First-principles data

| compound | symmetry | case | theory | density of electronic states g(E) within roughly 0.4 eV on either side of the Fermi level [states/eV per atom] |
|---|---|---|---|---|
| Y2RuPt3Ga4 | P-4m2 | neutral Y interstitial, 30-atom cell | PBEsol | 0.454 |